Simulation summary

Compound; Space group; System; Method; Remark; Result
θ-Al₂O₃; -; substitutional Sc on the Al site (Sc_Al) (6-fold site), 1 in every 24 substituted; r2SCAN; -; substitution energy -0.9 eV
Rb₂KCu₃As₂; R3̄m; neutral Cu-on-As antisite (Cu_As), 32-site supercell; HSE06; -; "calculated largest eigenvalue gap in the neighborhood of the Fermi level 1.138 eV; calculated HOMO-LUMO gap 1.138 eV"
Nb₆WRh; Pm3̄; neutral Rh-on-Nb antisite (Rh_Nb), 32-atom cell, μi = μi(pure element); HSE06; doubtful: it includes the strain energy of another functional's geometry; energy of formation -0.6 eV
Hf2ZrTiTe8; C2/m; sheet, 1 layer; r2SCAN+rVV10; -; cleaving energy 0.3 J/m2